First-principles data

hydrogen-passivated Si$_{0.5}$Ge$_{0.5}$(100)-(2×1) surface with a single H on every dimer atom, reaction Ge-H* + HfCl4 → Ge-Cl* + HfHCl3, slab cell with a surface area of 1.22 nm²
functional: HSE06-D3(BJ)//r2SCAN+rVV10
remark: not checked against measurements; one random arrangement of the alloy
ΔE$_{rxn}$ (separated reactants → adsorbed products): 0.25 eV
reaction energy between isolated reactants and isolated products: 1.24 eV
E$_{des}$ of the gaseous product: 0.99 eV

the reaction HCOOH* → HCOO* + H* on Ni(111)
functional: r2SCAN+rVV10//rev-vdW-DF2
remark: not checked against measurements
Δ$_{r}$E for separately adsorbed species: -1.00 eV

amorphous SiO2 with 4.1 OH per nm², reaction O-H* + Ru(EtCp)2 → O-Ru(EtCp)* + EtCpH (Ru(EtCp)2 = bis(ethylcyclopentadienyl)ruthenium) at a full inhibitor layer of CF3COOH (bound by CF3COOH + OH* → C2O2F3* + H2O; 3.4 per nm²), less one molecule per cell,, 1.45 nm² cell
functional: r2SCAN+rVV10
remark: not checked against measurements; one patch of a glass that a learned potential made; the separated products may be too high; the slab has a lower form
reaction energy between isolated reactants and isolated products: 2.09 eV

CH$_{3}$CH(CH$_{3}$)OH(ads) → CH$_{3}$CH(CH$_{3}$)O(ads) + H(ads) on the Ir(111) surface
functional: rev-vdW-DF2
remark: not checked against measurements
Δ$_{r}$E for separately adsorbed species: 0.05 eV

reaction Ru(cod)(CO)3* + O* → Ru(cyclo[CCH2CH2CHCHCH2CH2CH])(CO)3* + OH* on Ru(0001), cod: 1,5-cyclooctadiene
functional: optB88-vdW//rev-vdW-DF2
remark: this method puts whole depositions too far uphill; a ligand is bound by another atom than usual
Δ$_{r}$E for separately adsorbed species: 0.54 eV

HCO(ads) → CO(ads) + H(ads) on NiSi(010) (Ni/Si termination, b < a < c)
functional: RPBE//rev-vdW-DF2
remark: not checked against measurements
Δ$_{r}$E for separately adsorbed species: 0.10 eV

the reaction Al(N(CH3)2)Cl2* → AlCl2* + N(CH3)2* on Al-terminated Al3Ta(110)
functional: RPBE//rev-vdW-DF2
remark: this method puts whole depositions too far uphill
Δ$_{r}$E for separately adsorbed species: 0.51 eV

fluorosilicate glass (SiOF) with 7% F (modelled as Si36F8O68), reaction Si-O + HF → Si-F + H-O of one molecule with one Si-O bond, at one 1.63 Å bond picked for a low product, with the attacked Si bonded to 4 O, and the leaving O to 2 Si at an angle of 123° to the bond
functional: r2SCAN+rVV10
remark: this method missed its lab check on reaction energies; the glass is a bond-switching model
energy change on reaction, starting from the free gas and the gas-free glass (negative when favoured): -0.70 eV

reaction Mo(N(CH3)2)3N* → Mo(N(CH3)2)3* + N* on Mo/N-terminated β-Mo2N(001)
functional: RPBE//rev-vdW-DF2
remark: this method puts whole depositions too far uphill
Δ$_{r}$E for separately adsorbed species: 0.00 eV

dissociation of adsorbed NH into adsorbed H and N on Co(0001)
functional: optB88-vdW//rev-vdW-DF2
remark: not checked against measurements
Δ$_{r}$E for separately adsorbed species: 0.10 eV

conversion of the ring species cyclo[C(CC)CHCH(O)CHCHCH]* to cyclo[C(CC)CCH(O)CHCHCH]* with release of H* onto Mo(111)
functional: rev-vdW-DF2
remark: not checked against measurements
Δ$_{r}$E for separately adsorbed species: -0.34 eV

CHCHCHC(CH)CHC(ads) → CCHCHC(CH)CHC(ads) + H(ads) on the Rh(111) surface
functional: r2SCAN+rVV10//rev-vdW-DF2
remark: not checked against measurements; the slab's lower magnetic state isn't used
Δ$_{r}$E for separately adsorbed species: -0.21 eV